Simulation summary

| Crystal | Case | Theory | Maximum first-shell bond length around molybdenum [Å] | Strain along the (001) plane normal [%] |
|---|---|---|---|---|
| orthorhombic Mo2C | +1% (001) biaxial strain | DFT-PBE | 2.139 | -0.798 |